Computed values

| crystal | symmetry | system | functional | remark | result |
|---|---|---|---|---|---|
| 4H-SiC | P6_3mc | interstitial nitrogen, 4H polytype, neutral, 1 unpaired electron, 1e20 defects/cm³ | HSE06 (partly with r2SCAN force constants) + T-matrix and Boltzmann transport | the same calculation in r2SCAN missed its lab check; leaves out scattering by the defect's spin or reorientation; from a small supercell, whose images affect the defect strongly | mode-averaged phonon-defect scattering rate at ν = 2 THz 0.23 ns⁻¹; mode-averaged phonon-defect scattering rate at ν = 3 THz 1.5 ns⁻¹; mode-averaged phonon-defect scattering rate at ν = 4 THz 7.3 ns⁻¹; mode-averaged phonon-defect scattering rate at ν = 6 THz 140 ns⁻¹; mode-averaged phonon-defect scattering rate at ν = 8 THz 120 ns⁻¹; mode-averaged phonon-defect scattering rate at ν = 12 THz 80 ns⁻¹ |
| zinc-blende GaAs | F-43m | hydrogen-on-arsenic substitution, charge -2, H relaxed off the site, like an interstitial beside a vacancy, no free-carrier scattering, 1e20 defects/cm³ | PBEsol (partly with r2SCAN force constants) + T-matrix and Boltzmann transport | the same calculation in r2SCAN missed its lab check on dopants that give free carriers; the defect's scattering is probably a little low; from a small supercell, whose images affect the defect strongly; rough, as an atom is too loosely held to be harmonic; rough, as it relaxed to another structure than r2SCAN's; that move may be an artifact of one k-point; rough, as its distortion may be an artifact of one k-point | mode-averaged phonon-defect scattering rate at ν = 0.5 THz 5.4 ns⁻¹; mode-averaged phonon-defect scattering rate at ν = 1 THz 31 ns⁻¹; mode-averaged phonon-defect scattering rate at ν = 1.5 THz 68 ns⁻¹; mode-averaged phonon-defect scattering rate at ν = 2 THz 86 ns⁻¹; mode-averaged phonon-defect scattering rate at ν = 3 THz 93 ns⁻¹; mode-averaged phonon-defect scattering rate at ν = 4 THz 200 ns⁻¹ |
| C | Fd-3m | Ir on C's site, charge +1, no free-carrier scattering, 1e20 defects/cm³ | HSE06 (partly with r2SCAN force constants) + T-matrix and Boltzmann transport | the same calculation in r2SCAN missed its lab check on dopants that give free carriers; from a small supercell, whose images affect the defect strongly | mode-averaged phonon-defect scattering rate at ν = 4 THz 84 ns⁻¹; mode-averaged phonon-defect scattering rate at ν = 6 THz 230 ns⁻¹; mode-averaged phonon-defect scattering rate at ν = 8 THz 57 ns⁻¹; mode-averaged phonon-defect scattering rate at ν = 12 THz 45 ns⁻¹; mode-averaged phonon-defect scattering rate at ν = 16 THz 88 ns⁻¹; mode-averaged phonon-defect scattering rate at ν = 24 THz 110 ns⁻¹ |
| rutile SnO2 | P4_2/mnm | phosphorus-on-tin substitution, charge +1, no free-carrier scattering, 1e20 defects/cm³ | HSE06 (partly with r2SCAN force constants) + T-matrix and Boltzmann transport | the same calculation in r2SCAN missed its lab check on dopants that give free carriers; the defect's scattering is probably a little low | mode-averaged phonon-defect scattering rate at ν = 1.5 THz 0.95 ns⁻¹; mode-averaged phonon-defect scattering rate at ν = 2 THz 3.2 ns⁻¹; mode-averaged phonon-defect scattering rate at ν = 3 THz 33 ns⁻¹; mode-averaged phonon-defect scattering rate at ν = 4 THz 71 ns⁻¹; mode-averaged phonon-defect scattering rate at ν = 6 THz 110 ns⁻¹; mode-averaged phonon-defect scattering rate at ν = 8 THz 120 ns⁻¹ |
| cubic BAs | - | interstitial silicon, charge +2, no free-carrier scattering, 1e20 defects/cm³ | HSE06 (partly with r2SCAN force constants) + T-matrix and Boltzmann transport | the same calculation in r2SCAN missed its lab check on dopants that give free carriers; from a small supercell, whose images affect the defect strongly | mode-averaged phonon-defect scattering rate at ν = 1.5 THz 0.24 ns⁻¹; mode-averaged phonon-defect scattering rate at ν = 2 THz 0.85 ns⁻¹; mode-averaged phonon-defect scattering rate at ν = 3 THz 7.0 ns⁻¹; mode-averaged phonon-defect scattering rate at ν = 4 THz 75 ns⁻¹; mode-averaged phonon-defect scattering rate at ν = 6 THz 120 ns⁻¹; mode-averaged phonon-defect scattering rate at ν = 8 THz 92 ns⁻¹ |
| MgO | Fm-3m | N on O's site, neutral, 1 unpaired electron, 1e20 defects/cm³ | PBEsol (partly with r2SCAN force constants) + T-matrix and Boltzmann transport | the same calculation in r2SCAN missed its lab check; leaves out scattering by the defect's spin or reorientation; the change in the bonds probably reaches beyond the atoms calculated; sensitive to a small gap between the defect's levels | mode-averaged phonon-defect scattering rate at ν = 2 THz 0.49 ns⁻¹; mode-averaged phonon-defect scattering rate at ν = 3 THz 2.8 ns⁻¹; mode-averaged phonon-defect scattering rate at ν = 4 THz 11 ns⁻¹; mode-averaged phonon-defect scattering rate at ν = 6 THz 51 ns⁻¹; mode-averaged phonon-defect scattering rate at ν = 8 THz 63 ns⁻¹; mode-averaged phonon-defect scattering rate at ν = 12 THz 79 ns⁻¹ |
| GaInZnO4 | R3m | niobium-on-gallium substitution, ordered model, charge +2, no free-carrier scattering, 1e20 defects/cm³ | r2SCAN + T-matrix and Boltzmann transport | this method missed its lab check on dopants that give free carriers; the defect's scattering is probably a little low; the real, disordered material conducts heat much less well | mode-averaged phonon-defect scattering rate at ν = 0.5 THz 0.011 ns⁻¹; mode-averaged phonon-defect scattering rate at ν = 1 THz 0.17 ns⁻¹; mode-averaged phonon-defect scattering rate at ν = 1.5 THz 0.96 ns⁻¹; mode-averaged phonon-defect scattering rate at ν = 2 THz 3.9 ns⁻¹; mode-averaged phonon-defect scattering rate at ν = 3 THz 45 ns⁻¹; mode-averaged phonon-defect scattering rate at ν = 4 THz 59 ns⁻¹ |
| zinc-blende GaP | F-43m | tin-on-phosphorus substitution, charge -1, no free-carrier scattering, 1e20 defects/cm³ | r2SCAN + T-matrix and Boltzmann transport | this method missed its lab check on dopants that give free carriers; the defect's scattering is probably a little low | mode-averaged phonon-defect scattering rate at ν = 0.5 THz 0.019 ns⁻¹; mode-averaged phonon-defect scattering rate at ν = 1 THz 0.41 ns⁻¹; mode-averaged phonon-defect scattering rate at ν = 1.5 THz 4.3 ns⁻¹; mode-averaged phonon-defect scattering rate at ν = 2 THz 79 ns⁻¹; mode-averaged phonon-defect scattering rate at ν = 3 THz 77 ns⁻¹ |
| monoclinic Ga2O3 | - | scandium-on-gallium substitution, octahedral Ga site, neutral, 1e20 defects/cm³ | r2SCAN + T-matrix and Boltzmann transport | this method missed its lab check; the longest shear waves are probably too slow | mode-averaged phonon-defect scattering rate at ν = 1 THz 0.051 ns⁻¹ |
| zinc-blende GeSi | - | gallium-on-silicon substitution, ordered model, charge -1, no free-carrier scattering, 1e20 defects/cm³ | r2SCAN + T-matrix and Boltzmann transport | this method missed its lab check on dopants that give free carriers; the real, disordered material conducts heat much less well | mode-averaged phonon-defect scattering rate at ν = 0.5 THz 0.0048 ns⁻¹; mode-averaged phonon-defect scattering rate at ν = 1 THz 0.092 ns⁻¹; mode-averaged phonon-defect scattering rate at ν = 1.5 THz 0.71 ns⁻¹; mode-averaged phonon-defect scattering rate at ν = 2 THz 6.1 ns⁻¹; mode-averaged phonon-defect scattering rate at ν = 3 THz 60 ns⁻¹; mode-averaged phonon-defect scattering rate at ν = 4 THz 31 ns⁻¹ |
| zinc-blende AlAs | F-43m | oxygen-on-arsenic substitution, charge -1, O relaxed off the site, no free-carrier scattering, 1e20 defects/cm³ | r2SCAN + T-matrix and Boltzmann transport | this method missed its lab check on dopants that give free carriers; the defect's scattering is probably a little low | mode-averaged phonon-defect scattering rate at ν = 0.5 THz 0.066 ns⁻¹; mode-averaged phonon-defect scattering rate at ν = 1 THz 1.2 ns⁻¹; mode-averaged phonon-defect scattering rate at ν = 1.5 THz 7.1 ns⁻¹; mode-averaged phonon-defect scattering rate at ν = 2 THz 28 ns⁻¹; mode-averaged phonon-defect scattering rate at ν = 3 THz 73 ns⁻¹; mode-averaged phonon-defect scattering rate at ν = 4 THz 110 ns⁻¹ |
| diamond-cubic Ge | Fd-3m | silicon on a lattice site, neutral, 1e20 defects/cm³ | PBEsol (partly with r2SCAN force constants) + T-matrix and Boltzmann transport | the same calculation in r2SCAN missed its lab check; the host's gap nearly or wholly closes in this functional | mode-averaged phonon-defect scattering rate at ν = 0.5 THz 0.0055 ns⁻¹; mode-averaged phonon-defect scattering rate at ν = 1 THz 0.098 ns⁻¹; mode-averaged phonon-defect scattering rate at ν = 1.5 THz 0.78 ns⁻¹; mode-averaged phonon-defect scattering rate at ν = 2 THz 5.9 ns⁻¹; mode-averaged phonon-defect scattering rate at ν = 3 THz 31 ns⁻¹; mode-averaged phonon-defect scattering rate at ν = 4 THz 5.0 ns⁻¹ |
| diamond cubic Si | - | gold on a lattice site, charge +1, no free-carrier scattering, 1e20 defects/cm³ | r2SCAN + T-matrix and Boltzmann transport | this method missed its lab check on dopants that give free carriers; rough, as its electronic state depends on the k-points; rough, as an atom is too loosely held to be harmonic; sensitive to a small gap between the defect's levels | mode-averaged phonon-defect scattering rate at ν = 1 THz 2400 ns⁻¹; mode-averaged phonon-defect scattering rate at ν = 1.5 THz 100 ns⁻¹; mode-averaged phonon-defect scattering rate at ν = 2 THz 330 ns⁻¹; mode-averaged phonon-defect scattering rate at ν = 3 THz 190 ns⁻¹; mode-averaged phonon-defect scattering rate at ν = 4 THz 140 ns⁻¹; mode-averaged phonon-defect scattering rate at ν = 6 THz 150 ns⁻¹ |
| wurtzite ZnO | P63mc | Li on Zn's site, charge -1, no free-carrier scattering, 1e20 defects/cm³ | PBEsol (partly with r2SCAN force constants) + T-matrix and Boltzmann transport | the same calculation in r2SCAN missed its lab check on dopants that give free carriers; the defect's scattering is probably a little low | mode-averaged phonon-defect scattering rate at ν = 1.5 THz 1.1 ns⁻¹; mode-averaged phonon-defect scattering rate at ν = 2 THz 3.3 ns⁻¹; mode-averaged phonon-defect scattering rate at ν = 3 THz 27 ns⁻¹; mode-averaged phonon-defect scattering rate at ν = 4 THz 45 ns⁻¹ |
| beta-Si3N4 | P6_3/m | manganese-on-silicon substitution, charge -2, 5 unpaired electrons, no free-carrier scattering, 1e20 defects/cm³ | PBEsol (partly with r2SCAN force constants) + T-matrix and Boltzmann transport | the same calculation in r2SCAN missed its lab check on dopants that give free carriers; the defect's scattering is probably a little low; leaves out scattering by the defect's spin or reorientation; this method makes the pure crystal's conductivity far too high | mode-averaged phonon-defect scattering rate at ν = 2 THz 2.7 ns⁻¹; mode-averaged phonon-defect scattering rate at ν = 3 THz 42 ns⁻¹; mode-averaged phonon-defect scattering rate at ν = 4 THz 230 ns⁻¹; mode-averaged phonon-defect scattering rate at ν = 6 THz 200 ns⁻¹; mode-averaged phonon-defect scattering rate at ν = 8 THz 190 ns⁻¹; mode-averaged phonon-defect scattering rate at ν = 12 THz 140 ns⁻¹ |